DFT results

Calculations on SrTiSi₂O₇ in Cmcm with DFT-r2SCAN yield a mean Bader basin volume (Sr) of 16.4 Å³, a mean Bader basin volume (Ti) of 7.9 Å³, a mean Bader basin volume (Si) of 2.7 Å³ and a mean Bader basin volume (O) of 15.3 Å³.